formula, symmetry, case, method, result
WTiGe₂, No. 25, -2.25% uniaxial strain along [001], r²SCAN, "density of states within about 0.2 eV of the Fermi energy 0.396 states/eV per atom; average Fermi velocity 6.312 10⁵ m/s; energy difference ΔE with respect to the unstrained lattice 4.382 meV per atom; uniaxial stress (+ tensile, − compressive) -3.917 GPa"
Zr₂RhGa, No. 47, -, PBE, density of states within about 0.2 eV of the Fermi energy 0.885 states/eV per atom; average Fermi velocity 3.661 10⁵ m/s
Hf₂S₃Te, No. 156, -, PBEsol, density of states within about 0.2 eV of the Fermi energy 0.393 states/eV per atom
WAs, No. 186, -, r²SCAN, density of states within about 0.2 eV of the Fermi energy 0.904 states/eV per atom